Calculated properties

r²SCAN predicts that a Ru substitutional on Fe (Ru_Fe) in titanium iron oxide TiFeO4 [I-4m2] (1 in 5) (remark: doubtful) has a lattice constant a of 3.783 Å, a lattice constant c of 9.425 Å, a mean distance from the doped site to its 6 nearest neighbours of 1.934 Å and a change in volume per atom of 2.135 %.
r²SCAN gives PtPd2Cu9 [P4/mmm] a lattice constant a of 3.675 Å and a lattice constant c of 11.04 Å.
GGA-PBEsol predicts that Ge2STe [R3m] has a lattice constant a of 3.969 Å, a lattice constant c of 19.73 Å, a density of 5.641 g/cm³, a mean distance to the nearest neighbour of 2.701 Å and a shortest distance between two atoms of 2.596 Å.
r²SCAN gives the hafnium zirconium carbide HfZrC2 [P3m1] a lattice constant a of 3.307 Å and a lattice constant c of 16.20 Å.